First-principles data

Calculations on Cu3AgZn2Si2S8 (P1) with PBEsol yield a mean electron effective mass of 0.21 m_e.
Calculations on a sheet of La2PbI2 (P-3m1) (2 monolayers) with rVV10 (remark: doubtful: the gap is so narrow that the bands may be inverted) yield a mean electron effective mass of 0.23 m_e.
With r2SCAN, we obtain for Na2BaSrB2O6 (Cm) a mean electron effective mass of 0.53 m_e.
With r2SCAN+D3(BJ), we obtain for a sheet of 2H-MoSSe (P63mc) (2 layers) a mean electron effective mass of 0.49 m_e.
Calculations on Ba2Ga2O5 (C2/m) with TASK yield a mean electron effective mass of 0.42 m_e.
Calculations on a sheet of GeBiTe3 (P-31m) (1 monolayer) with LDA yield a mean electron effective mass of 0.11 m_e.
With PBEsol, we obtain for Cd4S2SeTe (Amm2) (remark: doubtful: the gap is so narrow that the bands may be inverted) a mean electron effective mass of 0.06 m_e.
Calculations on CdHg4ZnS6 (Cm) with SCAN+rVV10 (remark: doubtful: the gap is so narrow that the bands may be inverted) yield a mean electron effective mass of 0.04 m_e.
Calculations on K3Ag3As2 (R-3m) with r2SCAN yield a mean electron effective mass of 0.28 m_e.
With HSE06, we obtain for BaSrTe2 (R3m) a mean electron effective mass of 0.48 m_e.
With r2SCAN, we obtain for gallium tantalate (Pbcn) a mean electron effective mass of 0.82 m_e.
Calculations on TlLaCu2Cl6 (R-3) with PBEsol (remark: doubtful) yield a mean electron effective mass of 6.51 m_e.
With r2SCAN, we obtain for Rb2GeClI3 (Immm) a mean electron effective mass of 0.13 m_e.
Calculations on Ba2Sr2Bi2S (I4/mmm) with SOGGA yield a mean electron effective mass of 0.18 m_e.
Calculations on Au4InSb3O8 (R-3m) with PBEsol yield a mean electron effective mass of 0.44 m_e.
With r2SCAN+D3(BJ), we obtain for Cu2HfSSe2 (C2/m) a mean electron effective mass of 1.04 m_e.
With r2SCAN, we obtain for Cd2SnPbP4 (I-4) (remark: doubtful: the gap is so narrow that the bands may be inverted) a mean electron effective mass of 0.03 m_e.
With SCAN+rVV10, we obtain for CsSnSb (P63mc) a mean electron effective mass of 0.27 m_e.
With BEEF-vdW, we obtain for a sheet of HfSn2S4Se2 (C2/m) (1 monolayer) a mean electron effective mass of 0.66 m_e.
Calculations on Ca3SiS (Imma) with HSE06 (remark: doubtful) yield a mean electron effective mass of 0.61 m_e.
Calculations on a sheet of Al2S2Se (C2/m) (1 monolayer) with LDA yield a mean electron effective mass of 0.87 m_e.
Calculations on K2H2SSe (P-1) with PBEsol+SOC yield a mean electron effective mass of 0.36 m_e.
With mTASK, we obtain for Cd2Mg5ZnTe8 (Amm2) a mean electron effective mass of 0.24 m_e.
Calculations on LaCrCl6 (Fm-3m) with PBEsol+U (remark: doubtful) yield a mean electron effective mass of 0.73 m_e.
Calculations on ZnSbI (Cmcm) with LDA yield a mean electron effective mass of 0.12 m_e.
With LDA, we obtain for a sheet of Ge2STe (Pmc21) (1 layer) (remark: doubtful) a mean electron effective mass of 0.19 m_e.
With HSE12s, we obtain for TaO2I (Cmcm) a mean electron effective mass of 0.48 m_e.
With rVV10, we obtain for a sheet of Bi2OS2 (C2/m) (2 monolayers) a mean electron effective mass of 0.80 m_e.
Calculations on Sc2AsPO8 (Amm2) with PBEsol yield a mean electron effective mass of 0.97 m_e.
Calculations on AgBS2 (P21) with mTASK yield a mean electron effective mass of 2.15 m_e.
Calculations on KAg2PSe4 (I-42m) with r2SCAN yield a mean electron effective mass of 0.19 m_e.
Calculations on SrGaAlS4 (P4/nbm) with r2SCAN yield a mean electron effective mass of 0.40 m_e.